Computed values

PBEsol on HSE06 geometries predicts that a H_i center in c-BN (charge 0, spin 1/2, about C3v symmetry, nucleus: N with 1 H at 1.05 Å and 3 B at 1.52 Å, 2.36 Å from the atom with the most spin) has an isotropic ¹⁴N hyperfine coupling a of 51.0 MHz, an axial ¹⁴N hyperfine coupling b (A∥ = a + 2b) of 8.64 MHz, a quadrupole coupling eQVzz/h of ¹⁴N of 0.53 MHz and a net spin on the atom (in its Voronoi cell) of 0.133 electrons.

r²SCAN gives an In atom (with a share of the trapped electrons; neighbours O at 2.17, 2.18, 2.22 and 2.25 Å; nearest metal In at 2.94 Å; 3.19 Å from the defect) at interstitial H (charge -1; as a hydroxyl; nearest metals Zn at 2.2 Å, Ga at 2.2 Å, Ga at 2.6 Å, Zn at 2.8 Å and In at 3.1 Å) in amorphous InGaZnO4 (remark: not checked against measurements; a learned potential made the glass; metals trap two of the electrons, and in HSE06 such forms are almost never as stable as charge +1; includes a lasting rearrangement of the glass; without the cell's charged background, about 0.2 eV higher per unit of positive charge; with the core hole its sign may differ) an initial-state In 1s binding-energy shift (relative to its element's mean in the defect-free film) of 0.45 eV and an initial-state In 1s binding-energy shift (relative to the same atom without the defect) of 0.49 eV.

HSE predicts that a Cr_Si center in Si (charge state 0, S = 1, approximately T_d symmetry) (remark: may be spin-contaminated) has a net spin on all the Cr atoms of 3.41 electrons and a net spin on all the Si atoms of -1.41 electrons.

B2GP-PLYP-D3(BJ)//ωB97X-D3(BJ) gives gaseous Bi(NH2)3 (name: triamidobismuth) (remark: not checked against measurements; the ion is at best metastable) an anion vertical detachment energy of 0.89 eV.

HSE06 (partly with r²SCAN force constants) + T-matrix and Boltzmann transport predicts that an Y_Si center in β-Si3N4 (space group P63/m, #176) (charge state -1, free-carrier scattering neglected, directionally averaged) (remark: the same calculation in r2SCAN missed its lab check on dopants that give free carriers; the defect's scattering is probably a little low; this method makes the pure crystal's conductivity far too high) has a lattice thermal conductivity at 300 K (1e17 defects/cm³) of 203 W/(m K), a lattice thermal conductivity at 300 K (1e18 defects/cm³) of 190 W/(m K), a lattice thermal conductivity at 300 K (1e19 defects/cm³) of 135 W/(m K) and a lattice thermal conductivity at 300 K (1e20 defects/cm³) of 55.0 W/(m K).

HSE predicts that H_i near the a-Al2O3/a-InGa3Zn2O8 interface (d = 0.6 Å from interface 1 into a-InGa3Zn2O8, bonding: 1 O (q = +1), 1 Zn (q = -1)) (remark: one site in one model; one charge is only metastable; the glass itself may hold the carrier; its depth differs with its charge; this method missed its lab check; includes rebonding) has a mass-weighted displacement ΔQ between the charge states (+1/-1) of 8.1 amu^½ Å.

PBE0-D3(BJ)//ωB97X-D3(BJ) predicts that the gas-phase dissociative ionization e⁻ + Si(OMe)3(OtBu) → Si(OMe)2(OtBu) + OCH3⁺ (rearranged) + 2 e⁻ (remark: not checked against measurements) has a thermochemical threshold energy at 0 K of 12.39 eV.

RPBE on r²SCAN geometries predicts that a Mo_Al center in Cu-Al compound CuAl2 (space group I4/mcm, #140) (rich limits from the elemental reference phases or the onset of spontaneous vacancy formation, neglecting secondary compound phases) (remark: not checked against measurements) has a solution energy (Cu-rich, Mo from bulk Mo) of 0.62 eV and a solution energy (Al-rich, Mo from bulk Mo) of 0.85 eV.

transition-state theory on optB88-vdW//r²SCAN+rVV10 predicts that HfCl4 adsorbed on a full inhibitor layer of diethyl sulfide (bound by Et2S → C2H5S* + C2H5*; 2.5 per nm²), less one molecule per cell, on clean ruthenium (0001) surface (supercell area 1.57 nm², p_gas = 10 Pa) (remark: not checked against measurements; with estimated vibrations) has a log10 of the equilibrium fractional coverage by the intact molecule, ignoring reactions (250 °C) of 0.0.

r²SCAN predicts that an O atom (neighbours Ga at 1.87 Å (which has 5 O), Zn at 1.87 Å (4 O), Ga at 1.88 Å (3 O); 3.17 Å from the defect) at an O vacancy (charge +1; the missing O was bonded to 3 Ga; nearest metals Ga at 2.0 Å, Ga at 2.4 Å, Ga at 2.5 Å, Ga at 3.1 Å and Zn at 3.5 Å) in a-Ga-Zn-O (cation ratio Ga:Zn = 5:1) (remark: not checked against measurements; a learned potential made the glass; this form is never the stable one in HSE06) has an isotropic ¹⁷O hyperfine coupling of -63.6 MHz, a principal ¹⁷O hyperfine value (smallest in size) of -49.5 MHz, a principal ¹⁷O hyperfine value (middle in size) of -50.0 MHz and a principal ¹⁷O hyperfine value (largest in size) of -91.2 MHz.

PBE0-D3(BJ)/SMD//B3LYP-D4 with no outer waters predicts that the aqueous conversion of [B(H3SiO4)(OH)3]⁻ (tetrahedral, singlet, ligand bound by 1 O, protonated at O ×3) to [B(H2SiO4)(OH)2]⁻ (trigonal planar, singlet, ligand bound by 1 O, protonated at O ×2) (balanced by liquid water; ligand, in any protonation state: silicate) (remark: not checked against measurements) has a standard Gibbs energy change at 25 °C of 1.3 kJ/mol.

r²SCAN gives an isolated [110] nanowire with a diameter of 0.48 nm, made of Au (space group Fm-3m, #225) (3 atoms/cell) a mean change in bond length on relaxing from the ideal cut of -2.8 % and a largest distance between nuclei across the wire of 2.9 Å.